First-principles data

According to DFT (r2SCAN), GdDy3Ni4 (Pm) has an atomic volume of 19.7 Å3/atom.

At the r2SCAN+rVV10 level, CuCdAlTe3 (C2221) shows a mean specific surface energy of the Wulff polyhedron of 0.48 J/m², a percentage of total facet area from the dominant form in the equilibrium morphology of 31 %, a flatness of the Wulff construction of 1.07, an elongation of the Wulff shape of 1, an equilibrium morphology sphericity of 0.94 and an E_f of a 5 nm nanoparticle of -0.311 eV/atom.

According to RPBE, the (210) surface of HfIrGe (Pnma) (slab: large) has an adsorption energy of atomic fluorine at the GGA-RPBE level of -1.597 eV.

According to hybrid DFT (HSE06), Sc2SeS2 (Immm) has a calculated minimum direct energy gap of 2.58 eV and a calculated electronic band gap Eg with SOC included of 2.08 eV.

According to DFT (r2SCAN), LaSc3Se6 (P21/m) has a magnetic moment per atom of 0.00 Bohr magnetons per atom.

At the r2SCAN+U level, CoCO3 (R-3c) shows a magnetic moment per atom of 0.00 Bohr magnetons per atom.

According to B3LYP, Pb7CuZr8O24 (P1) has an atomic volume of 15.1 Å3/atom.

According to DFT (r2SCAN), B32 LiCd has a calculated band gap of 0.00 eV.